Simulation summary

Ba3SrBi2O (space group Immm) by MACE-MPA-0 (machine-learned potential) -> bulk modulus B 31 GPa
AlGa2PBi2 (space group I-4m2) by PBEsol -> bulk modulus B 51 GPa